First-principles data

r2SCAN on HSE06 geometries predicts that the complex formed by Al incorporated on the Sn sublattice and Sb incorporated on the Sn sublattice in rutile SnO2 (charge +1, spin 1/2, about C1 symmetry, nucleus: Sn with 6 O at 2.06 to 2.09 Å, 3.67 Å from the atom with the most spin) (remark: the isotropic part lacks core polarization) has an isotropic ¹¹⁹Sn hyperfine coupling constant A_iso of 40.8 MHz and a ¹¹⁹Sn dipolar hyperfine coupling T (A∥ = a_iso + 2T) of -0.41 MHz.

harmonic transition-state theory on RPBE//rev-vdW-DF2 gives H transfer from adsorbed HCOOH to the surface, leaving adsorbed HCOO, on Ir(111) already bearing 1.9 MeCp ligands per square nanometer (1.61 nm² cell) (remark: any barrier to entering the layer is left out) a log10 of the reactive sticking probability at 300 °C, assuming no blocking by the layer of -6.6.

optB86b-vdW on r2SCAN geometries gives vacancy-mediated migration of Bi in TiC (Fm-3m) (on Ti's site, paired with a vacancy of Ti) (remark: the same calculation in r2SCAN missed its lab check; a lower path may be missing) an extrinsic diffusion activation energy (fixed vacancy concentration) of 2.30 eV.

HSE06 predicts that the complex formed by Ga incorporated on the Al sublattice and a missing O atom in θ-Al2O3 (C2/m) (charge +1, spin 1/2, on the Al site with 4 O at a mean 1.77 Å and the O site with 3 Al at a mean 1.83 Å, about Cs symmetry, nucleus: Ga with 3 O at 1.83 to 1.87 Å, part of the defect and with the most spin) (remark: this charge is never the stable one; the isotropic part lacks core polarization) has an A_iso(⁶⁹Ga) of 2258 MHz and a ⁶⁹Ga anisotropic hyperfine parameter b (A∥ = a + 2b) of 86.4 MHz.